We ran DFT-r2SCAN on AgCu3 (C2/m) and found that its ⟨V_Bader⟩(Cu) is 12.0 Å3 and its ⟨V_Bader⟩(Ag) is 15.7 Å3.

When Li5O6Os (C2/m) is calculated with DFT-r2SCAN, the b-axis hole effective mass is 3.0 m₀, the valence-band hole effective mass at an angle of 7° to a is 4.1 m₀ and the hole effective mass at 7° from the c* axis is 20 m₀.

We ran DFT-r2SCAN on Cu2In3La3 (C2/m) and found that its Cu-site Vzz is 6.19 ×10²¹ V/m², its Cu quadrupolar asymmetry parameter ηQ is 0.27, its Cu quadrupolar coupling magnitude is 32.9 MHz and its highest nuclear quadrupole resonance frequency of copper is 16.7 MHz.

We ran DFT-r2SCAN on Ag2CaCuF6 (P2_1/c) and found that its average electron effective mass is 13.00 m₀.